First-principles data

r2SCAN meta-GGA predicts that orthorhombic ordered InAs0.8Sb0.2 (space group Imm2) (remark: doubtful: two programs disagree under PBEsol) has a density of 5.554 g/cm^3.